First-principles data

Sn2SiGe3 (space group P1), neutral Si vacancy (next to 2 Ge and 2 Sn), 24-atom cell, from the pure elements | PBEsol+SOC (remark: doubtful: it includes the strain energy of another functional's geometry) | defect formation energy: 1.26 eV
AgIr3Sn4Sr2 (space group P-4m2, No. 115), Vac_Sn (q = 0) (site 2 of 3), relative to the pure elements, supercell of 30 atoms | r2SCAN | defect formation energy: 2.73 eV
β-tellurium monoiodide, Vac_Te (q = 0) (5-fold site), I-rich environment, 24 atoms per supercell | r2SCAN+D3(BJ) | defect formation energy: 0.78 eV
Cd4Hg2SeTe5 (space group P3m1, No. 156), Cd_Hg (q = 0) (next to 1 Se and 3 Te), relative to the pure elements, supercell of 36 atoms | optB88-vdW (remark: doubtful: it includes the strain energy of another functional's geometry) | defect formation energy: -0.80 eV
FeTi2O5 (space group P-1), neutral O vacancy (next to 1 Fe and 3 Ti), 32-atom cell, from the pure elements | HSE06 | defect formation energy: 5.16 eV
Sr6RhPt (space group P-31c), neutral Pt vacancy, 32-atom cell, from the pure elements | r2SCAN | defect formation energy: 1.98 eV
O11Sr4Ti4 (space group Pmm2, No. 25), Vac_O (q = 0) (site 5 of 5), relative to the pure elements, supercell of 38 atoms | HSE06 (remark: doubtful: it includes the strain energy of another functional's geometry) | defect formation energy: 5.90 eV
BaCaGa2Pt2 (space group P-3m1, No. 164), Ca_Ga (q = 0), relative to the pure elements, supercell of 24 atoms | r2SCAN+SOC | defect formation energy: 1.03 eV
GeRhTe3, Vac_Rh (q = 0) in a sheet, relative to the pure elements, supercell of 30 atoms | PET-OMat-S (machine-learned potential) | defect formation energy: 2.68 eV
Ir4Mg8Sr (space group I4/mmm, No. 139), Mg_Ir (q = 0), relative to the pure elements, supercell of 52 atoms | SCAN+rVV10 (remark: doubtful: it includes the strain energy of another functional's geometry) | defect formation energy: 0.78 eV
Al7Au (space group Fm-3m, No. 225), C_i (q = 0), Au-rich environment, 64 atoms per supercell | LAK (remark: doubtful: it includes the strain energy of another functional's geometry) | defect formation energy: 1.24 eV
CNSe2Y4 (space group P2/m, No. 10), Y_i (q = 0), relative to the pure elements, supercell of 32 atoms | PBEsol | defect formation energy: 5.75 eV
Mg15Sc (space group P-6m2, No. 187), Vac_Mg (q = 0) (site 5 of 5), Sc-rich environment, 48 atoms per supercell | LDA (remark: doubtful: it includes the strain energy of another functional's geometry) | defect formation energy: 1.00 eV
C3Ge10Si3 (space group P3m1, No. 156), Vac_Ge (q = 0) (site 3 of 10), relative to the pure elements, supercell of 48 atoms | LDA (remark: doubtful: it includes the strain energy of another functional's geometry) | defect formation energy: 0.38 eV
La7Pt4Ru (space group Cm, No. 8), Pt_La (q = 0) (site 6 of 7), relative to the pure elements, supercell of 36 atoms | HSE06 (remark: doubtful: it includes the strain energy of another functional's geometry) | defect formation energy: 1.26 eV
TiTaRu6 (space group P4/mmm), neutral C interstitial, 32-atom cell, from the pure elements | PET-OMat-S (machine-learned potential) | defect formation energy: -0.58 eV
Al3AuLa2Zn4 (space group P-4m2, No. 115), La_Al (q = 0) (4-fold site), relative to the pure elements, supercell of 30 atoms | HSE06 (remark: doubtful: it includes the strain energy of another functional's geometry) | defect formation energy: 1.17 eV
SSe7Zn8 (space group P1, No. 1), Se_i (q = 0), relative to the pure elements, supercell of 32 atoms | r2SCAN+rVV10 | defect formation energy: 2.41 eV
MnPt5 (space group C2/m, No. 12), Pt_Mn (q = 0), Mn-rich environment, 36 atoms per supercell | PBEsol | defect formation energy: 1.17 eV
NbV2 (space group Fd-3m), neutral Nb vacancy, 24-atom cell, Nb-rich | HSE06 (remark: doubtful: it includes the strain energy of another functional's geometry) | defect formation energy: 5.81 eV
BaMnAl3 (space group Pm-3m), neutral Ba-on-Al antisite, 40-atom cell, from the pure elements | PBEsol (remark: doubtful) | defect formation energy: 2.11 eV
B2MnO6Sr (space group R-3, No. 148), B_Mn (q = 0), relative to the pure elements, supercell of 40 atoms | r2SCAN | defect formation energy: 3.10 eV
LaPd6Sc (space group P4/mmm, No. 123), Sc_Pd (q = 0) (next to 8 Pd and 4 Sc), relative to the pure elements, supercell of 32 atoms | OFR2 (remark: doubtful: it includes the strain energy of another functional's geometry) | defect formation energy: -0.95 eV
GePd3Y4 (space group Pmm2, No. 25), Vac_Y (q = 0) (next to 1 Ge and 6 Pd), relative to the pure elements, supercell of 32 atoms | PBEsol | defect formation energy: 3.07 eV